Computed values

Crystal  Method  Remark  Thermodynamic threshold energy at 0 K [eV]
loss of O⁻ from MoO2Cl2(AsH3) on gas-phase electron attachment to leave neutral MoOCl2(AsH3)  ωB97M-V//ωB97X-D3(BJ)  not checked against measurements; far from the other functionals; a ground state's spin is unsure  3.75
the gas-phase dissociative ionization e⁻ + POF2 → POF⁺ + F + 2 e⁻  B2GP-PLYP-D3(BJ)//ωB97X-D3(BJ)  not checked against measurements  15.14
PtF2⁻ formation by electron attachment to gas-phase PtF3 with loss of a neutral fluorine atom  PBE0-D3(BJ)//ωB97X-D3(BJ)  not checked against measurements  -0.81
the gas-phase dissociative ionization e⁻ + CFI → CF⁺ + I + 2 e⁻  r2SCAN-D4//ωB97X-D3(BJ)  -  11.55
the gas-phase ion-pair formation e⁻ + InMe2(nPr) → InMe(nPr)⁺ + CH3⁻ + e⁻  ωB97M-V//ωB97X-D3(BJ)  not checked against measurements  8.34
the gas-phase dissociative electron attachment e⁻ + GeI2 → GeI + I⁻  PBE0-D3(BJ)//ωB97X-D3(BJ)  not checked against measurements  -0.23
gas-phase dissociative electron attachment e⁻ + Zn(NEtMe)2 → Zn(NEtMe)⁻ + NEtMe  B2GP-PLYP-D3(BJ)//ωB97X-D3(BJ)  not checked against measurements  1.76
electron-attachment-induced C2H4 loss from gas-phase AlH3(C2H4) giving AlH3⁻  r2SCAN-D4//ωB97X-D3(BJ)  not checked against measurements  -0.06
Li(OH)(g) + e⁻ → Li(g) + OH⁻(g)  PBE0-D3(BJ)//ωB97X-D3(BJ)  not checked against measurements  2.52
Ta(CF3)Cl3⁻ formation by electron attachment to gas-phase Ta(CF3)Cl4 with loss of a neutral chlorine atom  r2SCAN-D4//ωB97X-D3(BJ)  not checked against measurements  1.75
loss of I⁻ from SiFCl2I on gas-phase electron attachment to leave neutral SiFCl2  CCSD(T)//ωB97X-D3(BJ)  not checked against measurements  0.23
reaction Ti(SH)2(g) + e⁻ → Ti(SH)(g) + SH⁺(g) + 2e⁻  CCSD(T)//ωB97X-D3(BJ)  not checked against measurements  14.22